Simulation summary

1. F4HgSr (P4/mmm, No. 123): r2SCAN electron effective mass 0.52 m_e
2. MgO5TiZr (Cmc2_1, No. 36): LDA electron effective mass 2.10 m_e
3. AgAlO2S2Zn2 (Fmm2, No. 42): LMBJ electron effective mass 0.33 m_e
4. Al4BP5 (R3m): PBEsol (remark: doubtful) electron effective mass 0.22 m_e